DFT results

- Au₆Sb₃Te₂Se [Cm]: PET-OMAD-S (machine-learned potential) Voigt–Reuss–Hill shear modulus 19.86 GPa, VRH-averaged elastic modulus E 55.27 GPa, frequency of the highest optical mode at Γ in the computed cell 149.4 1/cm, alloy formation enthalpy from the R3m parent compounds Au₂SbTe and Au₂SbSe 3.826 meV/atom, Hill-averaged Poisson ratio 0.392, aggregate compressional wave velocity V_P 3.116 km/s